Within hybrid DFT (HSE06), a Cd_Te[0] center (next to 4 Cd) in Cd3ZnSe2Te2 (Pmm2) (cell size N_atoms = 32) is found to have a mean outward shift of the defect site's first shell of neighbours of -0.038 Å and a largest shift of a host atom of 0.752 Å.
A Zr_Ir[0] center in Zr4IrGa (P4/mcc) (cell size N_atoms = 24) was studied in DFT (r2SCAN), where its mean outward shift of the defect site's first shell of neighbours equals 0.090 Å and its largest shift of a host atom equals 0.110 Å.
A neutral V vacancy (next to 8 V) in V3Mo (Fm-3m) (32-atom cell) was studied in DFT (r2SCAN), where its mean outward shift of the defect site's first shell of neighbours equals -0.038 Å and its largest shift of a host atom equals 0.038 Å.
Within DFT (PBEsol), a V_S[0] center (next to 4 In) in MnSnIn4S8 (R3m) (cell size N_atoms = 28) (remark: not the ground state) is found to have a mean outward shift of the defect site's first shell of neighbours of -0.177 Å and a largest shift of a host atom of 0.960 Å.